crystal; space group; case; functional; result
Ti3Ga2; P4/mbm; -; HSE03; bulk modulus 132 GPa
Pb3Ge3Si2; R3m; on the lattice of Sn3Ge3Si2; r2SCAN; density of states within about 0.2 eV of the Fermi level 0.243 states/eV per atom